Computed values

When Hf3Ti3Si4 (space group Amm2) is calculated with DFT-r2SCAN, the average bond length from Ti to its 4 closest atoms is 2.651 Å.